formula	space group	method	result
tetragonal NbPt₂Cu	I4/mmm	r2SCAN	nearest neighbours (Nb–Pt) 2.75 Å; nearest neighbours (Pt–Cu) 2.75 Å
(H3O)PF6	P-1	r²SCAN+rVV10	nearest neighbours (H–O) 0.99 Å; nearest neighbours (P–F) 1.59 Å; nearest neighbours (H–F) 1.63 Å
Mo4Rh5Zn	P4/mmm	r2SCAN	nearest neighbours (Rh–Zn) 2.63 Å; nearest neighbours (Mo–Rh) 2.67 Å
orthorhombic Sc₂W₃O₁₂	-	r2SCAN	nearest neighbours (W–O) 1.77 Å; nearest neighbours (Sc–O) 2.07 Å